Calculated properties

r2SCAN run on NbVC2 (R-3m), on the lattice of ZrVC2 finished: calculated band gap = 0.00 eV
LDA run on WO3 (P4/nmm) finished: calculated band gap = 0.54 eV; vs expt.: WO3 (phase not stated): band gap 2.8 eV (indirect, approximate)
PBEsol run on ZrSeTe, 2D sheet finished: calculated band gap = 0.24 eV
LDA run on rhombohedral LaAlO3, +2.4% uniaxial strain along [1-100] finished: calculated band gap = 3.46 eV; vs expt.: unstrained LaAlO3 (perovskite, R-3c): band gap 5.6 eV